Simulation summary

Formula; Symmetry; System; Functional; Remark; CBM effective mass [m_0]; expt.
MgCdHgS3; P3m1; -; PBEsol; -; 0.10; -
ordered Ga0.75Al0.25As; Cm; +1.5% uniaxial strain along [001]; PBEsol; -; 0.05; -
ordered In0.5Al0.5Sb; P3m1; -; PBEsol; -; 0.03; -
LaYIn2O6; P3m1; at 9 GPa; mBJ; -; 0.48; -
ordered Hf0.4Zr0.6O2; I4/mmm; -; r2SCAN; -; 0.97; -
tetragonal Sr2ZnMoO6; -; -; r2SCAN; -; 1.76; -
SnWO5; Pmn21; -3% biaxial strain in the (001) plane, other dimensions held; PBE; -; 0.50; -
Cu2CdTiTe4; I-42m; -1% uniaxial strain along [110]; PBE; doubtful: the gap is so narrow that the bands may be inverted; 0.76; -
rhombohedral In2O3; -; +4.5% shear strain between [1-100] and [0001]; PBEsol; -; 0.15; unstrained In2O3 (Ia-3): electron mass 0.3 m_e (crystalline)
ordered CdS0.5Se0.5; R3m; -; PBEsol; -; 0.08; -
NaSb2NbO6; P4mm; at 4 GPa; rev-vdW-DF2; -; 0.54; -
HfO2; Pbcn; -; r2SCAN; -; 1.01; -
ordered K0.5Li0.5O4I; R-3m; -; GLLB-SC; -; 0.74; -
Zn7S5Se2; I-4m2; +2.25% shear strain between [001] and [100]; PBEsol; -; 0.14; -
AgBiO2; C2/c; -; PBE; -; 0.48; -
ordered AlP0.5As0.5; R3m; -; LDA; -; 0.32; -
Ba2TiSnO6; P4/mmm; +1% biaxial strain in the (110) plane; SCAN; -; 0.39; -
ZrTiS4; P4/nbm; -; PBE; doubtful: the gap is so narrow that the bands may be inverted; 0.77; -
Pb3Se2Te; Immm; -2.4% uniaxial strain along [010]; PBE; doubtful; 0.13; -
WSeS; P-6m2; +2.4% biaxial strain in the (0001) plane, other dimensions held; PBE+D3(BJ); -; 0.42; -
θ-Al2O3; C2/m; -; AM05; -; 0.39; -
ordered Sn0.5Ge0.5S; Pmc2_1; -; LDA; -; 0.32; -
alpha-PbO2-type GeO2; -; -; PBEsol; -; 0.22; -
Si2GeO6; C222; +2% uniaxial strain along [100]; PBE; -; 0.54; -